W(110) (clean surface), reaction SiH(NMe2)3 → SiH(NMe2)2* + NMe2* (SiH(NMe2)3 = tris(dimethylamino)silane) at a full inhibitor layer of butanethiol (bound by BuSH → C4H9S* + ½ H2; 6.1 per nm²), 10 Pa gas pressure, 1.48 nm² cell
functional: transition-state theory on optB88-vdW//r2SCAN+rVV10
remark: not checked against measurements; from a constrained structure, not a true saddle; with estimated vibrations
lg(k/s⁻¹) for the reaction starting from the adsorbed state, 250 °C: -84.8

Ru(0001) (clean surface), reaction Ru(tmm)(CO)3 → C7H5O3Ru* + H* (by C-H scission; Ru(tmm)(CO)3 = tricarbonyl(trimethylenemethane)ruthenium) at a full inhibitor layer of FC6H4NH2 (bound by FC6H4NH2 → C6H5NF* + ½ H2; 2.5 per nm²), less one molecule per cell,, 10 Pa gas pressure, 1.57 nm² cell
functional: transition-state theory on optB88-vdW//r2SCAN+rVV10
remark: not checked against measurements; from a constrained structure, not a true saddle; the rate leaves out the wait in a deeper state, so may be far too fast; the top may be a constrained point on the way into the layer; with estimated vibrations
lg(k/s⁻¹) for the reaction starting from the adsorbed state, 250 °C: 9.3

hydroxylated monoclinic HfO2(-111), with 2.3 terminal OH and 2.3 bridging OH per nm², reaction O-H* + HfCp(NMe2)3 → O-Hf(NMe2)3* + CpH (HfCp(NMe2)3 = (cyclopentadienyl)tris(dimethylamido)hafnium), 1.31 nm² cell, gas at 10 Pa
functional: transition-state theory on HSE06-D3(BJ)//r2SCAN+rVV10
remark: r2SCAN+rVV10 missed its lab check on sticking probabilities; a lower path may exist; with estimated vibrations
lg(k/s⁻¹) for the reaction starting from the adsorbed state, 250 °C: 5.2

Cu(111) (clean surface), reaction Hf(NMe2)4 → Hf(NMe2)3* + NMe2* (Hf(NMe2)4 = tetrakis(dimethylamido)hafnium) at a full inhibitor layer of butanoic acid (bound by nPrCOOH → C4H7O2* + ½ H2; 6.1 per nm²), 10 Pa gas pressure, 1.48 nm² cell
functional: transition-state theory on optB88-vdW//r2SCAN+rVV10
remark: not checked against measurements; a lower path may exist; a structure isn't fully relaxed; from a constrained structure, not a true saddle; the inhibitors move aside, over an unknown barrier; with estimated vibrations
lg(k/s⁻¹) for the reaction starting from the adsorbed state, 250 °C: -50.1